DFT results

1. reaction 2 Al(CH3)3(g) + 1/2 [NiCl2]2(g) → Ni(s) + 2 Al(CH3)2Cl(g) + 2 CH3(g): RPBE//rev-vdW-DF2 (remark: this method missed its lab check, putting depositions too far uphill) electronic energy of reaction 0.41 eV, reaction Gibbs energy at 200 °C with all gaseous species at partial pressures of 1 bar -0.62 eV, reaction Gibbs energy at 300 °C with all gaseous species at partial pressures of 1 bar -0.80 eV, reaction Gibbs energy at 400 °C with all gaseous species at partial pressures of 1 bar -0.98 eV
2. [WF3(OH)(H2O)2](aq), octahedral, triplet: B3LYP-D4/C-PCM with 12 explicit outer waters av. W–F bond distance 1.992 Å, mean tungsten–oxygen distance for coordinated OH⁻ 1.907 Å, mean tungsten–oxygen distance for inner-sphere water ligands 2.185 Å, hydrogen-bond number N_HB (donor: solute, acceptor: outer waters) 5, number of hydrogen bonds accepted from outer-sphere water molecules 5
3. α-cristobalite SiO2(101) slab terminated with Cl at an areal density of 4.9 nm⁻², etch step (*O)SiCl3 + HCl(g) → *OH + SiCl4(g) (HCl breaking the last Si-O back bond; once the site has reacted with 2 HCl), 1.63 nm² cell: r²SCAN+rVV10 highest occupied eigenvalue of the reacted slab, referenced to the vacuum level, with no gas-phase products present -8.52 eV, lowest unoccupied orbital energy ε_LUMO of the slab relative to E_vac (post-step, any volatile product removed) -1.81 eV, outward surface dipole change per cell from before to after the step, with any gas-phase product removed -0.10 e Å
4. amorphous multicomponent oxide with In, Ga and Zn cations in a mole ratio of 1:4:1, O atom (neighbours Ga at 1.87 Å (which has 4 O), Zn at 1.97 Å (4 O), Zn at 2.08 Å (4 O), Ga at 2.10 Å (5 O); 2.49 Å from the defect) at interstitial H (charge -1; as H on metal; nearest metals Ga at 1.7 Å, Zn at 1.8 Å, Ga at 2.8 Å, Ga at 3.0 Å and Ga at 3.1 Å): r²SCAN (remark: not checked against measurements; a learned potential made the glass; usually not the lowest form at this charge; without the cell's charged background, about 0.2 eV higher per unit of positive charge; with the core hole its sign may differ) initial-state oxygen 1s core-electron binding energy minus its mean value in the film without defects -0.10 eV, initial-state ΔBE(O 1s) vs. the same atom without the defect -0.63 eV